Au14ZnIn [P4/mmm], neutral H interstitial, 32-atom cell
functional: r²SCAN+SOC
near-Fermi-level density of states (DOS, window half-width ≈ 0.4 eV): 0.294 states/eV per atom

Mo2CoNi [I4/mmm], neutral Mo vacancy, 32-atom cell, from the pure elements
functional: DFT (r2SCAN)
energy of formation: 2.46 eV

(1 0 0)-oriented Al₂In₃P₃As₂ surface [Imm2], 6.1 Å film
functional: DFT (PBEsol)
conduction band minimum below the vacuum level: 4.89 eV

GaPtV₆ [Pm-3], neutral v(Ga) center, 32-atom cell
functional: hybrid DFT (HSE06)
near-Fermi-level density of states (DOS, window half-width ≈ 0.4 eV): 0.751 states/eV per atom

(1 1 0)-oriented GaFeMn₂ surface [Fm-3m], 8.2 Å film
functional: DFT (LDA)
near-Fermi-level density of states (DOS, window half-width ≈ 0.2 eV): 0.926 states/eV per atom
spin polarisation in the vicinity of the Fermi level: 14.30 %
maximum site-projected spin moment: 3.481 μ_B

GaZn₈Ca₂Sr [R-3m]
functional: PET-OMat-S (machine-learned potential)
Debye temperature derived from elastic moduli: 248.9 K

Ca2CoNi3As4 [C222], Pd substituting for Ni (4-fold site), 1 in 9
functional: MACE-MPA-0 (machine-learned potential)
ΔE_sub: -0.28 eV

TeSeF [P-1], two-dimensional crystal, 3 layers
functional: HSE06+D3(BJ)
calculated VBM–CBM gap: 0.00 eV

RuNb₈, thin film exposing the (101) face, about 9 Å thick ({310} on the underlying cubic axes), with Zr for the outermost Nb
functional: DFT (PBEsol)
calculated VBM–CBM gap: 0.00 eV

AlZn₂Ca₅ [Fmmm]
functional: DFT (PBEsol)
near-Fermi-level density of states (DOS, window half-width ≈ 0.4 eV): 0.879 states/eV per atom

Ca4Rh2Zn3 [C2/m], (100) surface, 14.5 Å film
functional: DFT (PBEsol)
remark: doubtful
near-Fermi-level density of states (DOS, window half-width ≈ 0.2 eV): 0.501 states/eV per atom

(1 0 0)-oriented Al₂FeMn surface [I-4m2], 3.6 Å film
functional: DFT (PBEsol)
near-Fermi-level density of states (DOS, window half-width ≈ 0.2 eV): 0.522 states/eV per atom
spin polarisation in the vicinity of the Fermi level: 44.63 %
maximum site-projected spin moment: 2.513 μ_B

YPtAuIn [F-43m], Ag substituting for Au, 1 in 8
functional: DFT (r2SCAN)
ΔE_sub: 0.55 eV

SnGe₂ [Imma]
functional: MACE-MPA-0 (machine-learned potential)
ΔHf: 0.05 eV/atom

CoO₂, Ni(Co) center in a sheet, 1 in 12
functional: r²SCAN+rVV10
E_vac − EF: 8.04 eV

Zn₂NiSc₃ [C2/m], Fe(Ni) center, 1 in 4
functional: DFT (PBEsol)
ΔE_sub: 0.69 eV